HSE06 gives the (111) surface of Rb₂PoBr₆ (Fm3̄m) (6.2 Å film) an ionization potential of 7.00 eV. rev-vdW-DF2 predicts that a two-dimensional structure of WMoS₃Se (remark: doubtful) has an ionization potential of 5.59 eV. r²SCAN+SOC gives the (101̄1) surface of trigonal Li₂ZrF₆ (12.6 Å film) an ionization potential of 10.25 eV. r²SCAN gives the (100) surface of SrGeV₂O₈ (C2/m) (8.4 Å film) an ionization potential of 6.72 eV. r²SCAN+rVV10 predicts that the (100) surface of CrSnO₄ (I4̄m2) (5.7 Å film) has an ionization potential of 5.46 eV. HISS predicts that the (112̄0) surface of BeZn₂SeTe₂ (P3m1) (6.1 Å film) has an ionization potential of 6.32 eV. PBEsol predicts that the (010) surface of In₃GaNAs₃ (Cm) (10.1 Å film) has an ionization potential of 4.98 eV. HSE06 predicts that the (100) surface of Al₂PAs (Pmn2₁) (5.9 Å film) has an ionization potential of 6.12 eV. As measured, AlAs (F-43m) has an ionisation energy of 6 eV. r²SCAN gives the (110) surface of cubic AlAs (10.0 Å film) an ionization potential of 5.62 eV. r²SCAN gives the (001) surface of YSeO₃F (P2₁/c) (10.6 Å film) an ionization potential of 7.55 eV. PBEsol gives the (001) surface of antiperovskite Sr₃GeO (Pnma) (3.5 Å film) an ionization potential of 2.57 eV. LDA predicts that the (100) surface of CaB₂C₂ (I4/mcm) (5.3 Å film) has an ionization potential of 5.02 eV. r²SCAN+rVV10 predicts that the (100) surface of RbKMgH4 (I4mm) (6.1 Å film) has an ionization potential of 3.61 eV. PBEsol gives the (001) surface of NaIBr₃ (P1̄) (16.1 Å film) an ionization potential of 6.53 eV. HSEsol gives neutral Mo on the Te site (next to 1 Mo and 2 W) in a sheet of W₂MoS₄Te₂ (27-atom cell) (remark: doubtful) an ionization potential of 4.66 eV. HSE06 predicts that the (010) surface of PbN₃Br (Pnma) (8.4 Å film) has an ionization potential of 6.74 eV. HISS predicts that the (112̄0) surface of RbHgTlCl₆ (P312) (10.2 Å film) has an ionization potential of 8.75 eV. LDA gives the (110) surface of Cu₂CdGeSe₄ (Pmn2₁) (10.4 Å film) an ionization potential of 4.97 eV. HSE06 gives the (110) surface of Mg₂Si₃O₈ (C2/m) (9.4 Å film) an ionization potential of 8.45 eV. r²SCAN+D3(BJ) predicts that the (101̄1) surface of rhombohedral V₂O₃ (6.0 Å film) has an ionization potential of 4.13 eV. HSE12s gives the (010) surface of Pb₂CdSSe₂ (Imm2) (8.9 Å film) an ionization potential of 4.71 eV. HSE06 predicts that the (100) surface of AgCuF₃ (Pnma) (11.1 Å film) (remark: doubtful) has an ionization potential of 7.53 eV. PBEsol predicts that a neutral V-on-P antisite in a sheet of VPO5 (28-atom cell) has an ionization potential of 7.74 eV. rev-vdW-DF2 predicts that a sheet of Ca2SCl2 (R-3m) (2 layers) has an ionization potential of 7.22 eV. EV93 predicts that a thin film exposing the (112̄0) face of LiCrSe₂ (about 7 Å thick ({110} on the underlying cubic axes), with Cu for the outermost Li) has an ionization potential of 4.45 eV. optB88-vdW predicts that a two-dimensional structure of Mg₂Al₂S₂Se₃ (P3̄m1) (2 layers) has an ionization potential of 5.03 eV. r²SCAN+rVV10 gives the (10-10) surface of NaTl2CrCl6 (P-3m1) (17.9 Å film) an ionization potential of 6.60 eV. LDA gives the (001) surface of IrBiTe (P213) (16.3 Å film) an ionization potential of 4.89 eV. r²SCAN gives a two-dimensional structure of ZrTi₃Se₈ an ionization potential of 5.47 eV. r²SCAN+D3(BJ) gives a two-dimensional structure of CaOBr (C2/m) (1 layer) an ionization potential of 7.77 eV. r²SCAN predicts that the (112̄0) surface of SrAg₂SeTe (P3m1) (6.8 Å film) has an ionization potential of 4.48 eV. r²SCAN predicts that the (010) surface of In₂Al₃PAs₄ (Cm) (6.1 Å film) has an ionization potential of 5.46 eV.